{"compound": "SnGe2Si5", "space_group": "Cm", "method": "PBEsol", "remark": "doubtful: the gap is so narrow that the bands may be inverted", "hole effective mass (harmonic mean over directions) [m₀]": 0.151}
{"compound": "InBr3 (indium(III) bromide)", "space_group": "C2/m", "method": "PBE+D3(BJ)", "hole effective mass (harmonic mean over directions) [m₀]": 1.599}